Calculated properties

MgZnO2 (Pmc21), interstitial Ni, an ordered alloy by r2SCAN with HSE06 band edges (remark: a lower state may be missing; less sure for a partly filled d or f shell; the host's gap may be too narrow) => (+1/0) CTL above the VBM 2.96 eV, (+1/0) CTL below the CBM 0.91 eV
reaction Rh(C2H4)2(acac)* → Rh(CH3C(O)CHC(CH2)O)(C2H4)2* + H* on Rh(211) precovered with 7.9 NH per nm², 1.78 nm² cell, acac: acetylacetonate by RPBE//rev-vdW-DF2 (remark: it binds differently on the clean surface) => change in apparent activation energy relative to the clean surface, both measured from the gas phase 1.44 eV
rocksalt Al0.75Sc0.25N with compensating vacancies on 2.08% of the cation sites and on 2.08% of the N sites, fully relaxed, single Al35Sc12N47 SQS by DFT-PBEsol => a-axis lattice constant 4.178 angstrom
w-ZnO with 4.17% Si and 4.17% compensating vacancies on the cation sublattice, zero external stress, single Zn44Si2O48 SQS cell, concerted ferroelectric switching via layered hexagonal geometry by r2SCAN+rVV10 => cell volume per cation at the saddle point 22.10 Å^3, c/a ratio at the saddle point 1.303, computed band gap (at the transition state) 1.32 eV
Co atom dissolved interstitially in amorphous Al2SiO5, charge q = +1, E_F − E_VBM = E_g/2, mean of the per-cell minimum-energy sites by PBEsol on r2SCAN geometries (remark: not checked against measurements; a learned potential made the glass) => heat of solution relative to bulk Co 2.48 eV, solution energy relative to a free cobalt atom -3.34 eV
θ-Al2O3, vacancy-mediated Fe diffusion on the Al sublattice, path: the lowest for long-range travel along one line, charge -3 by DFT-PBEsol (remark: a rival form or path lies close; not checked against measurements) => ΔV_m (> 0 if the migration barrier rises under compression) -3.1 Å^3
O vacancy with added NH near the interface of amorphous Al2O3 on β-Ga2O3(-201), 1.1 Å into the a-Al2O3 from interface 1 by DFT-HSE06 (remark: one site in one model; one charge is only metastable; the glass itself may hold the carrier; the passivant doesn't stay bonded at the defect; includes a wider rearrangement of the stack; this method missed its lab check) => (+4/+3) defect level above E_V of β-Ga2O3 0.32 eV
4H-SiC(0001), with one OH on each top Si atom, ordered monolayer of the aminosilane C16H34F3NSi (O-H* + R-SiMe2(NMe2) → O-SiMe2R* + HNMe2, R = 12,12,12-trifluorododecyl), 2.44 molecules per nm², 1 per cell by BEEF-vdW on rev-vdW-DF2 geometries (remark: not checked against measurements; on the hexagonally stacked one of this polytype's two terraces) => SAM formation energy per molecule vs the unfunctionalized surface and gas-phase precursor (negative if exothermic) -0.61 eV
Si on C's site near the interface of nitrided SiO2 on the polar faces of 4H-SiC, 3.8 Å into the 4H-SiC from interface 1, the Si face, (0001), of 4H-SiC against nitrided SiO2, at a site bonded to 4 Si by TASK (remark: one site in one model; the same calculation in HSE06 missed its lab check) => trap energy E_T − E_V for the +1/0 transition, with E_V of 4H-SiC 0.07 eV
NH3* dissociation to NH2* and H* on Ru(0001) with 1.9 preadsorbed methylcyclopentadienyl groups per nm², periodic surface cell of 1.59 square nanometres by RPBE//rev-vdW-DF2 => reaction barrier measured from the adsorbed reactant 1.15 eV, reverse E_a relative to isolated adsorbed products 1.29 eV
cubic Mo3Al (Pm-3n), Ca-for-Mo substitution (Ca_{Mo}) by optB86b-vdW on r2SCAN geometries (remark: not checked against measurements) => heat of solution of calcium (references: bulk Ca and bulk Mo) 3.06 eV
gas-phase conversion of In(CH3O)2(CH3) to In(CH3O)3 via protonolysis by CH3OH with release of CH4 by ωB97X-D3(BJ) => d(In–O) of the new bond in the first product 1.97 angstrom, first-product Mayer bond order for the newly created In–O bond 0.96, q_In (Hirshfeld, product 1) 0.81 e, length of the new hydrogen–carbon bond in the second reaction product 1.10 angstrom, second-product Mayer bond order for the newly created H–C bond 1.00
(0001) face of wurtzite-structure ZnO after hydroxylation, carrying 5.6 OH bridges per nm², surface Zn atom (bonded to 4 O; 1.3 Å below the adsorbate-free surface's top heavy atom) beside intact adsorbed iPrOH, areal coverage of 0.92 per square nanometer by r2SCAN on r2SCAN+rVV10 geometries (remark: the slab has an unscreened polarization field; at best metastable, as a reacted form is lower; a bond of the surface opens) => ground-state Bader charge of Zn 1.29 e, Bader atomic charge q(Zn) in the core-hole final state, hole charge counted 1.86 e
Si, substitutional Se adjacent to substitutional Ga (Se_{Si}–Ga_{Si}), most stable configuration of each charge state by DFT-HSE06 => Ω_rel for q = +1 with E_F at the valence-band maximum 8.2 Å^3, relaxation volume ΔV_rel of the +1 charge state, Fermi energy at the conduction band edge 5.4 Å^3, biaxial strain coefficient of the formation energy ((001) plane, tensile strain positive) in charge state +1, Fermi energy at the valence-band maximum -63 meV/%, strain derivative of the defect formation energy under uniaxial tension along [110], charge state +1, Fermi level at the VBM -30 meV/%
monoclinic HfO2 (P21/c), Mg on Hf's site next to Ti on Hf's site, charge -1, spin 1/2, about C1 symmetry, nucleus: O with 2 Hf at 2.01 to 2.02 Å and 1 Mg at 2.09 Å, 2.7 Å from the atom with the most spin by DD-PBE0 on HSE06 geometries (remark: this charge is never the stable one) => ¹⁷O hyperfine coupling (A_xx + A_yy + A_zz)/3 -7.38 MHz, anisotropic part b of the ¹⁷O hyperfine interaction (A∥ = a_iso + 2b) -8.25 MHz, electric quadrupole interaction constant eQV_zz/h of O-17 1.26 MHz, Voronoi spin population of the atom 0.047 electrons
amorphous oxide with a metal composition of In:Ga:Zn = 3:1:1, Ga atom (bonded to 4 O; 3.23 Å from the defect) at an O vacancy holding one H (charge -1; as H on metal; the missing O was bonded to 2 In and 2 Zn; nearest metals Zn at 1.7 Å, Zn at 1.9 Å, In at 2.4 Å, Zn at 2.5 Å and Ga at 3.2 Å) by DFT-r2SCAN (remark: not checked against measurements; a learned potential made the glass; it may ionize in a larger cell; metals trap two of the electrons, and in HSE06 such forms are almost never as stable as charge +1; includes a lasting rearrangement of the glass; without the cell's charged background, about 0.2 eV higher per unit of positive charge; with the core hole its sign may differ) => initial-state Ga 1s binding energy relative to the average for gallium in the defect-free film -0.06 eV, Ga 1s binding energy shift in the initial-state approximation, relative to the same atom without the defect -0.20 eV
bare NiAl(110) surface, ordered monolayer of the phosphonic acid C2H7O3P (R-PO(OH)2 → RPO3H* + ½ H2, R = ethyl) by rev-vdW-DF2 (remark: not checked against measurements; a small difference, which magnifies errors) => reaction energy per additional molecule as coverage goes from 3.46 to 4.33 nm⁻² (negative if favourable) -2.5 eV
dimerized (100) surface of Si0.5Ge0.5 with (2×1) periodicity and one hydrogen atom adsorbed on each dimer atom, adsorbed product of the step Si-H* + AlMe3 → Si-AlMe2* + CH4, areal coverage of 0.82 per square nanometer by r2SCAN on r2SCAN+rVV10 geometries (remark: one random arrangement of the alloy; the product may have lower forms) => adsorbate-induced vacuum level shift relative to the adsorbate-free surface -0.23 eV
freestanding (001)-oriented Hf0.5Zr0.5O2 thin film 6 cation layers thick, cut from the ferroelectric orthorhombic Pca2_1 phase, P along c, Hf and Zr in alternate planes, 1×2 periodicity, 2 OH⁻ on the positive polar surface and 2 H⁺ on the negative polar surface, doping 1 Zn_Hf and 1 V_O per 53 Å², dopant sites in the top cation layer of the negative polar surface by r2SCAN+rVV10 (remark: not checked against measurements; includes a lasting rearrangement of the host; sensitive to the arrangement of H) => vacuum-level offset of the doped film minus that of the undoped film (positively polarized surface relative to negatively polarized surface) -0.89 eV
wurtzite AlN (P63mc), Sb on N's site, charge +1, spin 1/2, about C3v symmetry, nucleus: Al with 4 N at 1.88 to 1.89 Å, 4.56 Å from the atom with the most spin, mean of 6 alike by r2SCAN on HSE06 geometries => quadrupole coupling constant C_Q(²⁷Al) 0.88 MHz, Voronoi spin population of the atom 0.002 electrons
gaseous Sc(allyl)3, name: tris(allyl)scandium by ωB97M-V without VV10//ωB97X-D3(BJ) => electric dipole moment 0.31 D
dissociation of adsorbed SiH3CH3 into adsorbed SiH2CH3 and H on the Si-terminated (111) surface of C54-phase TiSi2 with 8.8 preadsorbed Si atoms per nm², periodic surface cell of 1.36 square nanometres by harmonic transition-state theory on RPBE//rev-vdW-DF2 => base-10 logarithm of the per-site reverse rate constant in s⁻¹ at 300 °C and unit coverages -0.2, log10 of the probability of reaction per surface impingement from the gas at 300 °C -13.0
Ta atom dissolved interstitially in amorphous Al2O3, charge q = +4, E_F − E_VBM = E_g/2, mean of the per-cell minimum-energy sites by DD-PBE0 on r2SCAN geometries (remark: not checked against measurements; a learned potential made the glass) => solution energy relative to a free tantalum atom -7.72 eV
gaseous SeH(tBu), name: (tert-butyl)hydridoselenium by binary-encounter-Bethe (BEB) theory on Hartree-Fock orbitals with an ωB97M-V threshold (remark: this method missed its lab check) => peak total electron-impact ionisation cross-section 15.2 Å²
amorphous oxide with a metal composition of In:Ga:Zn = 2:1:3, In atom (bonded to 4 O at 2.04 to 2.17 Å), defect-free, melt-quenched sample 3 by HSE06 on r2SCAN geometries (remark: such values missed their lab check, which had only other elements; a learned potential made the glass) => ¹¹⁵In quadrupolar coupling constant C_Q 195 MHz
reactant complex (RC) of MoO2Cl2 + CH3C(O)OH → MoO2(CH3C(O)O)Cl + HCl, a gas-phase protolysis, multiplicity = 1 by ωB97X-D3(BJ) => distance between the H and Cl atoms that become bonded in the reaction 2.16 angstrom, Mayer bond order (MBO) of the H–Cl bond created during the reaction 0.12
glassy As2Se3, reaction Se-Se + H2 → Se-H + H-Se of one molecule with one Se-Se bond, at one 2.36 Å bond picked as typical, with the attacked Se bonded to 1 Se and 1 As, and the leaving Se to 1 Se and 1 As at an angle of 108° to the bond, at the transition state by r2SCAN+rVV10 (remark: a learned potential made the glass; other bonds change too) => imaginary frequency (rest of the glass fixed) 223 1/cm, interatomic distance between the attacked and leaving selenium atoms 4.08 angstrom, r(Se_attacked–H_mol) for the molecule's attacking atom 2.04 angstrom, H···H distance (attacking atom of the molecule to transferred atom) 0.83 angstrom, distance between the leaving-group selenium and the transferring hydrogen 1.96 angstrom
O diffusion along the coincidence interface of Cu(111) with Si-terminated 3C-SiC(111), coincidence-site match of 13:9 surface cells, θ = 13.9°, SiC strain -1.4%, -1.4% by DFT-PBEsol (remark: the same calculation in r2SCAN missed its lab check; an idealized interface) => energy of substitutional O relative to the lowest-energy O configuration there 0.13 eV, excess energy of O on an interstitial site over the most favorable O configuration there 0.00 eV
α-cristobalite SiO2(101) surface with 4.9 single silanol groups per nm², band of the bend of OH bonded to Si (mixed with the Si-O stretch of OH bonded to Si; motion of the slab's own bonds; the highest in wavenumber of 3 such; one mode per cell) at the reacting site after the step Ta-O-H* + HfCl4 → Ta-O-HfCl3* + HCl (earlier: TaCl5 binds at O-H and loses Cl as HCl, then H2O replaces the grafted group's Cl with OH, releasing HCl (four times)), slab model with a cell area of 1.6 nm² by r2SCAN+rVV10 (remark: the product may have lower forms) => contribution of the assigned motion to the band 47 %
amorphous GaZnO_x (Ga/Zn = 5/1), O atom (bonded to 1 Ga and 2 Zn; 2.73 Å from the defect) at interstitial H (charge -1; as H on metal; nearest metals Ga at 1.6 Å, Zn at 2.0 Å, Ga at 3.1 Å, Zn at 3.1 Å and Zn at 3.2 Å) by HSE06 on r2SCAN geometries (remark: such values missed their lab check; a learned potential made the glass; usually not the lowest form at this charge; includes a lasting rearrangement of the glass) => ¹⁷O quadrupole coupling C_Q (eQV_zz/h) 5.68 MHz
gas-phase dissociative ionization e⁻ + GaMe2(NMe2) → GaMe2 + NMe2⁺ (rearranged) + 2 e⁻ by ωB97M-V//ωB97X-D3(BJ) (remark: not checked against measurements) => thermodynamic threshold energy at 0 K 9.15 eV
product complex of the vapor-phase ligand redistribution WOF4 + SiH(CH3)3 → WH(O)F3 + SiF(CH3)3, multiplicity = 1 by PBE0-D3(BJ)//ωB97X-D3(BJ) (remark: not checked against measurements) => ΔH(298 K) relative to separated reactants -59.1 kJ/mol